DFT results

* rhombohedral perovskite KNbO₃, under uniaxial strain of +1% in the [0001] direction: DFT (PBE) ε_s 25.2; vs experiment: unstrained KNbO3 (Amm2): static permittivity = 1000 (component relevant to r42)
* KCdSb (space group P4/nmm), under uniaxial strain of +0.75% in the [110] direction: DFT (PBEsol) (remark: without LO-TO splitting) highest phonon wavenumber at q = 0 (without LO–TO splitting) 143 cm-1
* In₂GaAlO₆ (space group P6̄m2): DFT (PBEsol) average volume per atom 11.2 Å^3/atom
* GaAs: MS2 computed smallest direct gap 0.848 eV; vs experiment: band gap = 1.42 eV (sphalerite, 298 K)